Simulation summary

* Sn2InAg (P4/mmm), sheared by +4.5% between the [100] and [001] axes: r²SCAN (remark: without LO-TO splitting) highest Γ-point phonon frequency 106 cm⁻¹
* Li2SnF6 (lithium hexafluorostannate) (P-31m): PBEsol (remark: without LO-TO splitting) highest Γ-point phonon frequency 550 cm⁻¹
* InCu5Sb (P4/mmm): PET-OMat-S (machine-learned potential) (remark: without LO-TO splitting) highest Γ-point phonon frequency 195 cm⁻¹
* Pd4CoFeTa2 (Cmmm): r²SCAN (remark: without LO-TO splitting) highest Γ-point phonon frequency 251 cm⁻¹
* ramsdellite titanium(IV) oxide (Pnma), (100)-plane biaxial strain: +2.4%, cell clamped out of plane: PBEsol (remark: without LO-TO splitting) highest Γ-point phonon frequency 802 cm⁻¹ [experimental value: unstrained TiO2 (rutile, P42/mnm): highest zone-centre phonon = 24.78 THz, or 826.6 cm⁻¹ (B2g mode, Raman scattering)]
* In4AsPSb2 (I-4): SOGGA (remark: without LO-TO splitting) highest Γ-point phonon frequency 303 cm⁻¹
* Hg4Be2TeSe5 (Cm), under biaxial strain of -4.5% in the (001) plane: r²SCAN (remark: without LO-TO splitting) highest Γ-point phonon frequency 536 cm⁻¹
* Au2AsPS8 (C2): PBEsol (remark: without LO-TO splitting) highest Γ-point phonon frequency 542 cm⁻¹